Simulation summary

crystal	symmetry	system	theory	remark	result
tetragonal O$_8$PVY$_2$	I$\bar{4}$m2, No. 119	(1 0 0)-oriented surface, O-terminated, with O and Y$_2$VO$_4$P beneath, from the bulk band edges	r²SCAN	-	E$_{vac}$ − E$_{CBM}$ 4.41 eV
hexagonal AgLaMg	P$\bar{6}$2m, No. 189	(11$\bar{2}$1)-oriented surface, terminated by 2 Ag, with 2 La beneath	r²SCAN	-	electron work function 3.14 eV
cubic Al$_3$Fe$_2$Si	Fd$\bar{3}$m, No. 227	neutral aluminum vacancy defect (Vac$_\text{Al}$), in the aluminum-rich limit	r²SCAN	ends as Fe on Al's site beside a vacancy of Fe	formation energy 1.08 eV
LiLa2ReO6	P21/c	(001) surface, ending in La2O2 over 2 O, from the bulk band edges	HSE	-	E$_{vac}$ − E$_{CBM}$ 1.54 eV